Relaxed structures from a DFT study of an O vacancy near the interface of Al2O3 on Si(001)

They can include metastable forms and reference structures, such as a clean host or a free molecule. Learned potentials proposed many of the starting structures, and made any amorphous part.

A periodic cell (Al54H4O92Si104), relaxed in r2SCAN:
254
Lattice="10.8885 0 0 0 10.8885 0 0.0498 0.3116 31.9149" pbc="T T T"
O 1.371 4.203 0.059
O 3.917 7.135 0.072
Si 5 5.972 0.533
Si 5.936 10.43 0.523
Si 8.427 2.358 0.618
Si 0.171 5.258 0.557
Si 10.306 0.7 0.717
Si 2.461 3.151 0.748
Si 2.914 8.276 0.734
Si 7.668 8.773 0.68
Si 1.294 6.946 1.834
Si 6.758 1.347 1.885
Si 9.485 4.105 1.874
Si 6.707 6.986 1.858
Si 9.431 9.734 1.89
Si 1.252 1.544 1.964
Si 4.015 4.354 1.978
Si 4.217 9.682 2.006
Si 8.117 5.567 3.141
Si 2.719 0.158 3.214
Si 5.414 2.857 3.168
Si 10.835 8.32 3.177
Si 2.632 5.662 3.331
Si 8.115 0.132 3.372
Si 10.816 2.873 3.375
Si 5.454 8.282 3.392
Si 4.047 1.537 4.59
Si 6.778 4.215 4.554
Si 9.471 6.947 4.551
Si 1.337 9.666 4.56
Si 9.479 1.499 4.706
Si 1.313 4.258 4.676
Si 4.031 6.961 4.691
Si 6.797 9.643 4.73
Si 10.886 0.123 5.975
Si 5.4 0.168 5.99
Si 2.696 2.875 5.986
Si 8.114 2.892 5.997
Si 5.424 5.563 5.962
Si 10.831 5.625 5.984
Si 2.673 8.339 5.995
Si 8.172 8.274 6.018
Si 1.344 1.494 7.345
Si 4.071 4.223 7.337
Si 6.782 6.917 7.35
Si 9.54 9.658 7.348
Si 6.773 1.517 7.362
Si 9.493 4.244 7.35
Si 1.329 6.967 7.354
Si 4.044 9.684 7.353
Si 2.694 0.141 8.722
Si 8.171 0.141 8.693
Si 5.418 2.883 8.713
Si 10.86 2.861 8.696
Si 2.716 5.59 8.688
Si 8.15 5.587 8.727
Si 5.423 8.306 8.694
Si 10.883 8.326 8.726
Si 4.068 1.505 10.048
Si 1.349 4.225 10.039
Si 6.814 9.661 10.047
Si 9.516 1.496 10.093
Si 6.798 4.221 10.08
Si 4.082 6.933 10.074
Si 9.515 6.975 10.064
Si 1.343 9.671 10.106
Si 5.475 0.173 11.374
Si 2.697 2.843 11.394
Si 8.132 2.849 11.45
Si 5.49 5.607 11.45
Si 10.886 5.609 11.382
Si 2.715 8.287 11.43
Si 8.164 8.316 11.448
Si 10.87 0.135 11.485
Si 4.122 4.166 12.699
Si 9.5 4.28 12.72
Si 4.143 9.676 12.681
Si 1.366 1.509 12.819
Si 6.794 1.47 12.847
Si 1.34 6.925 12.794
Si 6.864 6.957 12.865
Si 9.483 9.669 12.864
Si 2.789 5.512 14.013
Si 10.813 2.935 14.065
Si 5.493 8.415 14.111
Si 2.819 10.977 14.073
Si 5.414 2.852 14.172
Si 8.238 5.562 14.241
Si 10.843 8.266 14.186
Si 8.12 11.024 14.288
Si 4.118 6.962 15.266
Si 1.418 4.181 15.372
Si 1.404 9.662 15.391
Si 9.478 1.646 15.527
Si 6.79 4.183 15.545
Si 4.083 1.45 15.566
Si 9.574 6.921 15.706
Si 6.745 9.661 15.729
Si 0.437 0.6 16.438
Si 2.148 2.272 16.57
Si 2.651 8.127 16.631
Si 5.654 5.894 16.654
Si 0.505 5.789 16.777
Si 7.942 2.724 17.035
Si 7.953 8.079 17.045
Si 5.59 0.414 17.101
O 1.557 7.004 17.201
O 6.83 6.878 17.317
O 6.965 1.372 17.513
H 4.842 5.37 17.769
O 3.603 8.712 17.788
H 0.135 0.328 17.872
O 2.218 2.347 18.234
O 0.441 5.012 18.223
O 8.508 8.741 18.41
O 8.287 3.349 18.461
O 5.215 0.35 18.744
Al 1.654 0.846 19.284
Al 1.119 3.618 19.251
O 1.553 10.021 19.276
Al 7.054 0.883 19.402
Al 3.774 8.277 19.448
O 8.818 0.609 19.597
O 2.57 4.673 19.551
O 5.479 7.64 19.571
O 0.393 2.048 19.709
Al 1.222 6.048 19.727
O 5.499 4.698 19.81
O 7.978 5.629 19.836
Al 8.686 9.64 19.937
Al 6.316 6.179 19.975
O 2.303 7.47 20.005
Al 7.649 3.788 20.128
O 10.744 7.204 20.072
O 6.616 2.289 20.314
Al 0.909 8.775 20.348
O 6.945 10.175 20.346
Al 4.481 11.08 20.428
O 2.943 1.046 20.499
Al 3.969 4.428 20.543
Al 9.864 1.603 20.629
O 0.381 4.678 20.599
Al 9.171 6.647 20.678
O 4.324 9.385 20.723
O 10.225 9.633 20.797
Al 6.072 8.696 20.98
O 9.108 3.145 21.139
O 8.139 8.119 21.083
O 4.194 3.041 21.604
O 6.16 6.644 21.741
O 5.26 0.733 21.94
Al 2.891 1.899 22.048
O 6.98 4.065 22.038
O 3.468 5.493 21.98
O 10.634 0.934 22.061
Al 5.903 2.502 22.054
Al 10.488 4.471 22.141
O 1.432 9.194 22.107
O 9.136 5.706 22.208
O 1.613 3.11 22.399
Al 10.703 10.032 22.515
Al 4.714 6.469 22.718
O 6.282 9.133 22.744
O 7.424 1.673 22.891
Al 8.386 3.124 22.944
Al 8.272 8.446 22.883
Al 6.735 10.929 22.892
Al 2.24 4.656 22.97
O 0.783 5.616 23.069
Al 7.287 5.582 23.07
O 10.059 8.3 23.172
O 8.427 10.221 23.236
O 2.218 0.867 23.288
O 4.045 7.953 23.259
O 10.134 3.192 23.419
Al 2.494 8.765 23.4
Al 0.505 1.84 23.474
O 5.352 2.747 23.945
O 7.721 7.143 23.945
O 5.559 5.581 23.95
Al 0.092 7.012 23.954
O 8.023 4.359 24.285
Al 5.051 9.178 24.267
O 10.844 10.775 24.263
O 3.058 4.184 24.451
O 5.818 10.826 24.495
O 1.537 7.854 24.594
Al 4.836 4.224 24.693
O 3.277 9.766 24.693
Al 9.208 10.473 24.826
Al 2.201 0.427 25.039
Al 5.147 1.424 25.055
O 1.103 2.063 25.253
O 10.327 6.197 25.372
O 3.507 1.56 25.611
Al 8.939 5.089 25.564
Al 7.46 7.671 25.632
O 5.778 8.289 25.641
O 8.611 9.036 25.68
Al 2.403 3.123 25.813
O 8.6 0.6 26.158
Al 2.087 8.444 26.217
O 7.777 6.093 26.433
O 5.938 2.021 26.534
O 4.626 4.376 26.471
O 1.574 10.236 26.469
O 1.921 4.89 26.652
O 3.554 7.442 26.743
O 9.933 4.264 26.792
Al 0.326 5.789 26.946
Al 3.516 5.714 27.038
Al 7.406 1.359 27.155
O 0.881 7.557 27.236
Al 8.281 9.755 27.335
Al 5.281 8.114 27.42
O 2.886 2.859 27.645
Al 4.839 2.888 27.669
O 7.319 8.282 27.674
Al 0.482 10.868 27.701
Al 9.706 3.003 27.932
O 9.999 9.752 27.898
O 10.742 1.589 28.137
O 8.018 2.644 28.141
Al 7.682 6.566 28.168
O 7.116 10.883 28.209
O 5.743 6.535 28.269
O 4.746 9.423 28.37
O 9.502 6.873 28.506
Al 10.668 8.167 28.505
O 4.538 1.343 28.746
Al 2.001 4.238 28.681
O 0.566 5.241 28.698
O 3.422 5.285 28.803
Al 2.825 1.542 28.904
O 5.692 3.766 28.988
Al 5.525 10.738 29.128
O 1.74 11.045 29.051
O 8.039 5.18 29.299
Al 5.081 5.396 29.428
Al 7.38 3.575 29.563
Al 9.877 5.394 29.627
O 10 3.454 29.658
O 1.81 2.77 29.774
Al 0.195 2.093 29.901
O 0.416 8.725 29.96
Al 1.185 10.104 30.513
O 5.679 10.9 30.853
O 0.087 0.69 31.012
O 7.739 2.926 31.103
O 5.512 5.596 31.063
O 10.271 6.016 31.181
H 8.117 8.711 31.202
H 3.324 2.779 31.616
O 2.4 9.716 31.625

A periodic cell (Al54H4O92Si104), relaxed in r2SCAN:
254
Lattice="10.8885 0 0 0 10.8885 0 0.0498 0.3116 31.9149" pbc="T T T"
O 1.373 4.137 0.104
O 4.019 6.895 0.157
Si 8.407 2.348 0.637
Si 0.186 5.221 0.562
Si 5.122 5.773 0.61
Si 3.012 8.11 0.605
Si 5.931 10.412 0.574
Si 10.269 0.73 0.676
Si 7.661 8.743 0.696
Si 2.449 3.066 0.785
Si 1.316 6.925 1.793
Si 6.749 1.338 1.906
Si 9.472 4.095 1.877
Si 6.742 6.937 1.889
Si 4.158 9.625 1.947
Si 9.441 9.733 1.859
Si 1.21 1.494 1.992
Si 4.026 4.241 2.02
Si 10.839 8.298 3.142
Si 2.696 0.109 3.208
Si 5.409 2.786 3.228
Si 8.142 5.545 3.18
Si 2.642 5.627 3.309
Si 8.12 0.101 3.362
Si 10.807 2.861 3.382
Si 5.423 8.248 3.361
Si 4.03 1.47 4.612
Si 6.781 4.184 4.57
Si 9.495 6.931 4.557
Si 1.325 9.624 4.559
Si 9.47 1.477 4.704
Si 1.31 4.241 4.672
Si 4.026 6.925 4.684
Si 6.778 9.616 4.704
Si 5.395 0.122 6.002
Si 10.878 0.098 5.969
Si 2.685 2.844 5.982
Si 8.112 2.861 6.009
Si 5.421 5.536 5.963
Si 10.839 5.604 5.993
Si 2.667 8.303 5.992
Si 8.163 8.255 6.001
Si 1.332 1.469 7.345
Si 4.062 4.194 7.332
Si 6.78 6.896 7.345
Si 9.525 9.639 7.341
Si 6.764 1.488 7.367
Si 9.491 4.221 7.352
Si 1.327 6.944 7.365
Si 4.035 9.646 7.359
Si 2.687 0.117 8.719
Si 8.164 0.119 8.697
Si 10.853 2.838 8.7
Si 5.409 2.86 8.712
Si 2.713 5.564 8.692
Si 8.146 5.567 8.725
Si 5.42 8.278 8.698
Si 10.872 8.309 8.722
Si 4.058 1.485 10.047
Si 1.342 4.204 10.042
Si 6.804 9.641 10.05
Si 9.507 1.478 10.097
Si 6.79 4.202 10.078
Si 4.077 6.91 10.078
Si 9.507 6.958 10.063
Si 1.332 9.653 10.105
Si 5.466 0.156 11.376
Si 2.689 2.825 11.396
Si 10.879 5.594 11.381
Si 2.707 8.271 11.429
Si 8.157 8.3 11.449
Si 10.863 0.119 11.487
Si 8.122 2.833 11.451
Si 5.485 5.588 11.452
Si 4.114 4.151 12.7
Si 9.489 4.269 12.718
Si 4.131 9.665 12.685
Si 1.356 1.495 12.821
Si 6.783 1.456 12.85
Si 1.332 6.912 12.795
Si 6.855 6.944 12.866
Si 9.473 9.656 12.865
Si 2.785 5.502 14.012
Si 10.804 2.925 14.063
Si 5.486 8.407 14.112
Si 2.808 10.968 14.079
Si 5.404 2.839 14.174
Si 8.23 5.554 14.241
Si 10.833 8.257 14.186
Si 8.112 11.014 14.291
Si 4.11 6.957 15.268
Si 1.41 4.174 15.366
Si 1.39 9.654 15.396
Si 9.468 1.641 15.528
Si 6.781 4.178 15.541
Si 4.072 1.444 15.573
Si 9.563 6.916 15.708
Si 6.737 9.652 15.736
Si 0.425 0.595 16.442
Si 2.132 2.268 16.57
Si 2.642 8.123 16.633
Si 5.648 5.889 16.652
Si 0.498 5.784 16.767
Si 7.931 2.726 17.033
Si 5.582 0.409 17.103
Si 7.945 8.073 17.058
O 1.551 6.997 17.207
O 6.824 6.865 17.338
O 6.959 1.37 17.517
H 4.83 5.36 17.76
O 3.592 8.717 17.788
H 0.119 0.343 17.88
O 2.181 2.351 18.239
O 0.431 5.007 18.211
O 8.501 8.738 18.425
O 8.268 3.358 18.459
O 5.205 0.353 18.747
Al 1.653 0.85 19.295
Al 1.095 3.615 19.258
O 1.547 10.026 19.27
Al 7.047 0.896 19.4
Al 3.762 8.292 19.449
O 8.811 0.626 19.612
O 2.547 4.673 19.561
O 5.471 7.664 19.561
Al 1.203 6.058 19.709
O 0.399 2.038 19.771
O 5.5 4.713 19.802
O 7.974 5.648 19.834
Al 6.312 6.202 19.939
Al 8.68 9.66 19.943
O 2.291 7.476 20.002
Al 7.632 3.801 20.124
O 10.729 7.227 20.07
O 6.603 2.297 20.317
Al 0.895 8.79 20.343
O 6.931 10.19 20.341
Al 4.494 11.079 20.437
O 2.951 1.039 20.501
Al 3.966 4.436 20.526
O 0.336 4.691 20.57
Al 9.851 1.6 20.67
Al 9.151 6.682 20.674
O 4.318 9.387 20.739
O 10.222 9.677 20.814
Al 6.074 8.706 20.986
O 9.088 3.154 21.14
O 8.134 8.154 21.094
O 4.193 3.051 21.586
O 6.164 6.678 21.717
O 5.248 0.742 21.963
O 6.968 4.083 22.037
O 3.476 5.51 21.963
Al 2.914 1.891 22.05
Al 5.894 2.509 22.052
Al 10.454 4.516 22.113
O 1.432 9.209 22.085
O 10.57 0.954 22.157
O 9.108 5.745 22.214
O 1.631 3.127 22.368
Al 10.721 10.036 22.546
Al 4.716 6.496 22.684
O 6.295 9.158 22.759
O 7.412 1.689 22.904
Al 8.37 3.144 22.947
Al 2.248 4.673 22.949
Al 8.249 8.478 22.901
O 0.79 5.629 22.993
Al 6.734 10.947 22.953
Al 7.277 5.606 23.064
O 10.038 8.302 23.161
O 2.182 0.894 23.288
O 4.062 7.976 23.256
Al 0.536 1.968 23.425
O 10.123 3.268 23.401
Al 2.488 8.754 23.367
O 8.424 10.23 23.358
O 5.302 2.751 23.93
O 5.551 5.614 23.921
Al 0.069 6.988 23.9
O 7.682 7.174 23.965
O 7.958 4.362 24.303
Al 5.01 9.193 24.298
O 0.053 10.632 24.335
O 3.058 4.186 24.44
O 1.547 7.791 24.511
O 5.761 10.835 24.519
Al 4.841 4.255 24.665
O 3.201 9.735 24.711
Al 9.29 10.405 24.919
Al 2.017 0.392 25.049
Al 5.057 1.433 25.041
O 1.042 2.123 25.215
O 10.285 6.076 25.244
O 3.42 1.517 25.6
Al 8.883 5.061 25.588
Al 7.43 7.69 25.647
O 5.744 8.348 25.723
Al 2.407 3.091 25.79
O 8.64 8.986 25.791
Al 2.022 8.463 26.136
O 8.606 0.557 26.203
O 4.714 4.499 26.435
O 5.933 2.068 26.467
O 7.808 6.16 26.502
O 1.542 10.211 26.538
O 1.97 4.894 26.628
O 9.941 4.2 26.756
Al 0.336 5.699 26.784
O 3.517 7.527 26.834
O 0.739 7.459 26.934
Al 3.557 5.77 27.031
Al 7.379 1.366 27.114
Al 8.286 9.774 27.415
Al 5.253 8.171 27.524
O 3.02 2.965 27.608
Al 4.931 3.009 27.619
O 7.21 8.371 27.793
Al 9.79 2.875 27.879
O 8.069 2.603 28.114
O 9.945 9.75 28.058
Al 0.68 10.652 28.084
O 10.884 1.499 28.223
Al 7.69 6.657 28.247
O 6.997 10.891 28.162
Al 10.744 8.151 28.292
O 5.72 6.616 28.366
Al 2.004 4.359 28.62
O 0.567 5.368 28.597
O 9.477 7.028 28.654
O 4.485 9.443 28.656
O 4.676 1.483 28.767
O 3.454 5.353 28.803
O 5.79 3.843 28.928
O 1.248 8.975 28.92
Al 2.969 1.782 28.952
O 2.191 11.171 29.064
Al 5.535 10.862 29.194
O 8.076 5.223 29.286
O 10.041 3.523 29.545
Al 7.476 3.594 29.538
Al 5.114 5.399 29.475
Al 2.792 9.534 29.498
Al 9.908 5.436 29.582
O 1.845 2.942 29.724
Al 0.248 2.193 29.922
O 5.663 10.908 30.897
O 10.822 0.943 31.025
O 7.798 2.922 31.077
O 5.611 5.439 31.105
O 10.379 6.019 31.139
H 8.067 8.689 31.201
O 2.782 9.228 31.159
H 3.287 2.678 31.635

A periodic cell (Al54H4O92Si104, charge +1, net moment 1 μB), relaxed in r2SCAN:
254
Lattice="10.8885 0 0 0 10.8885 0 0.0498 0.3116 31.9149" pbc="T T T"
O 1.495 4.216 0.045
O 4.087 6.996 0.094
Si 8.496 2.397 0.429
Si 0.02 0.166 0.475
Si 0.271 5.254 0.52
Si 5.166 5.838 0.528
Si 6.054 10.34 0.47
Si 7.807 8.689 0.615
Si 2.59 3.12 0.658
Si 3.099 8.169 0.673
Si 6.959 1.234 1.785
Si 9.631 4.027 1.803
Si 1.433 6.902 1.793
Si 6.867 6.899 1.811
Si 9.565 9.66 1.846
Si 1.45 1.44 1.871
Si 4.154 4.25 1.95
Si 4.36 9.594 1.971
Si 5.591 2.757 3.094
Si 8.26 5.477 3.098
Si 0.075 8.254 3.143
Si 2.883 0.087 3.178
Si 8.267 0.051 3.325
Si 0.072 2.751 3.27
Si 2.759 5.581 3.28
Si 5.596 8.189 3.346
Si 4.21 1.464 4.541
Si 6.904 4.143 4.503
Si 9.604 6.87 4.505
Si 1.463 9.613 4.514
Si 9.614 1.433 4.648
Si 1.424 4.167 4.597
Si 4.151 6.888 4.641
Si 6.925 9.573 4.676
Si 0.119 0.062 5.939
Si 2.825 2.807 5.924
Si 8.241 2.826 5.949
Si 0.066 5.542 5.936
Si 5.541 5.492 5.918
Si 2.792 8.277 5.949
Si 5.53 0.092 5.958
Si 8.293 8.203 5.974
Si 1.457 1.444 7.296
Si 6.887 1.463 7.317
Si 4.172 4.168 7.29
Si 9.597 4.19 7.309
Si 1.433 6.909 7.302
Si 6.886 6.863 7.303
Si 4.148 9.629 7.315
Si 9.646 9.603 7.303
Si 2.792 0.09 8.691
Si 8.272 0.089 8.661
Si 0.075 2.81 8.661
Si 5.517 2.829 8.676
Si 2.816 5.539 8.653
Si 8.245 5.536 8.695
Si 0.094 8.268 8.69
Si 5.523 8.252 8.662
Si 4.152 1.468 10.015
Si 1.434 4.189 10.002
Si 6.877 4.183 10.045
Si 4.165 6.896 10.04
Si 9.596 6.937 10.03
Si 6.897 9.624 10.011
Si 9.601 1.46 10.055
Si 1.425 9.631 10.07
Si 5.552 0.135 11.354
Si 2.774 2.811 11.374
Si 8.209 2.815 11.428
Si 0.076 5.57 11.358
Si 5.56 5.569 11.432
Si 2.794 8.253 11.411
Si 8.241 8.284 11.427
Si 0.056 10.987 11.46
Si 4.18 4.145 12.684
Si 9.564 4.258 12.694
Si 4.205 9.656 12.665
Si 1.422 1.489 12.79
Si 6.85 1.452 12.823
Si 1.403 6.901 12.768
Si 6.923 6.935 12.836
Si 9.538 9.656 12.839
Si 2.84 5.491 14.018
Si 10.86 2.91 14.061
Si 5.551 8.397 14.11
Si 2.873 10.967 14.06
Si 5.465 2.834 14.169
Si 8.296 5.547 14.223
Si 10.896 8.247 14.162
Si 8.167 11.012 14.281
Si 4.17 6.947 15.26
Si 1.452 4.166 15.368
Si 1.443 9.656 15.358
Si 9.507 1.638 15.526
Si 6.844 4.181 15.521
Si 4.103 1.456 15.561
Si 9.607 6.928 15.681
Si 6.775 9.674 15.723
Si 0.461 0.575 16.433
Si 2.157 2.264 16.593
Si 2.684 8.124 16.62
Si 5.707 5.886 16.656
Si 0.525 5.789 16.768
Si 7.986 8.097 17.049
Si 5.589 0.431 17.117
Si 7.956 2.727 17.056
O 1.587 6.999 17.149
O 6.866 6.897 17.285
O 6.964 1.385 17.518
H 4.925 5.326 17.773
O 3.597 8.725 17.791
H 0.135 0.283 17.856
O 0.42 5.038 18.215
O 2.187 2.357 18.25
O 8.529 8.761 18.41
O 8.271 3.377 18.474
O 5.171 0.399 18.741
Al 1.62 0.87 19.324
Al 1.059 3.643 19.277
O 1.521 10.046 19.291
Al 7.02 0.918 19.431
Al 3.738 8.297 19.462
O 8.781 0.647 19.618
O 2.499 4.693 19.598
O 5.446 7.659 19.581
O 0.347 2.064 19.72
O 5.411 4.738 19.834
Al 1.163 6.074 19.77
O 7.913 5.657 19.863
Al 8.649 9.671 19.946
Al 6.249 6.196 20.042
O 2.252 7.498 20.003
O 10.691 7.237 20.101
Al 7.619 3.816 20.155
O 6.57 2.331 20.323
O 6.9 10.192 20.304
Al 4.439 0.227 20.443
Al 0.863 8.81 20.374
O 2.897 1.074 20.541
Al 3.9 4.465 20.591
O 0.283 4.705 20.593
Al 9.822 1.631 20.664
Al 9.109 6.685 20.707
O 4.288 9.418 20.719
O 10.182 9.679 20.815
Al 6.035 8.736 20.988
O 8.078 8.159 21.098
O 9.055 3.17 21.165
O 4.137 3.074 21.638
O 6.086 6.684 21.788
O 5.229 0.765 21.943
O 3.397 5.542 22.013
O 10.581 0.972 22.106
Al 2.837 1.935 22.092
Al 5.846 2.539 22.081
O 6.918 4.104 22.06
O 1.38 9.238 22.127
Al 10.414 4.512 22.154
O 9.065 5.744 22.233
O 1.544 3.15 22.399
Al 10.649 10.066 22.548
Al 4.635 6.523 22.766
O 6.238 9.182 22.755
O 7.356 1.719 22.928
Al 8.193 8.501 22.912
Al 8.319 3.168 22.983
Al 2.163 4.697 22.992
Al 6.67 10.976 22.955
Al 7.206 5.622 23.11
O 0.71 5.662 23.06
O 9.985 8.343 23.177
O 3.969 8.027 23.28
O 8.366 10.272 23.299
O 2.168 0.928 23.354
O 10.068 3.247 23.439
Al 0.452 1.914 23.496
Al 2.404 8.813 23.451
O 5.257 2.766 23.981
O 5.471 5.611 23.989
Al 10.899 7.049 23.961
O 7.649 7.191 23.973
O 7.942 4.4 24.315
Al 4.956 9.22 24.308
O 10.82 10.778 24.307
O 2.964 4.205 24.462
O 5.69 10.867 24.513
O 1.445 7.887 24.614
Al 4.735 4.248 24.724
O 3.144 9.783 24.799
Al 9.173 10.512 24.884
Al 2.045 0.48 25.121
Al 5.008 1.455 25.1
O 0.993 2.131 25.288
O 10.242 6.232 25.369
Al 8.859 5.135 25.59
O 3.382 1.614 25.698
Al 7.384 7.726 25.66
O 5.694 8.323 25.652
O 8.543 9.087 25.739
Al 2.3 3.191 25.87
O 8.55 0.672 26.181
Al 2.003 8.524 26.235
O 4.482 4.369 26.501
O 7.704 6.149 26.46
O 5.81 2.018 26.579
O 1.845 4.939 26.645
O 1.443 10.316 26.584
O 9.878 4.294 26.782
O 3.455 7.48 26.765
Al 0.272 5.83 26.926
Al 3.421 5.753 27.084
Al 7.32 1.41 27.156
O 0.779 7.606 27.212
Al 5.162 8.155 27.424
Al 8.192 9.792 27.397
Al 4.688 2.875 27.705
O 7.197 8.337 27.7
O 2.715 2.902 27.755
Al 9.611 3.049 27.928
Al 0.374 10.908 27.879
O 9.888 9.788 28.005
O 7.914 2.726 28.112
Al 7.57 6.64 28.188
O 7.023 10.941 28.215
O 5.614 6.572 28.265
O 4.635 9.485 28.346
O 10.56 1.607 28.354
Al 10.61 8.197 28.518
O 9.385 6.968 28.555
O 0.482 5.338 28.694
O 4.379 1.376 28.832
Al 1.878 4.291 28.78
O 3.317 5.321 28.859
Al 2.661 1.605 29.043
O 5.587 3.786 28.959
Al 5.422 10.78 29.122
O 1.622 11.084 29.211
O 7.905 5.292 29.323
Al 5 5.41 29.427
Al 7.278 3.674 29.523
O 9.819 3.644 29.61
Al 9.774 5.507 29.622
O 1.59 2.822 29.887
O 0.464 8.67 29.949
Al 10.802 2.294 30.088
Al 1.289 9.967 30.621
O 5.731 10.87 30.832
O 5.591 5.479 31.03
O 7.615 3.038 31.085
H 8.264 8.619 31.144
O 10.308 6.014 31.191
O 2.715 9.493 31.419
H 3.446 2.825 31.469
O 9.942 1.772 31.617
